| compound | symmetry | case | functional | density of electronic states g(E) within roughly 0.2 eV on either side of the Fermi level [states/eV per atom] | avg. Fermi velocity vF [10⁵ m/s] |
|---|---|---|---|---|---|
| C2 Hf1 Nb1 | R-3m | fixed HfZrC2 cell | LDA | 0.339 | 6.046 |